Calculated properties

With SevenNet-l3i5 (machine-learned potential), we obtain for LaO6RbTi2 (space group P4/mmm) a heat of formation of -3.0 eV/atom.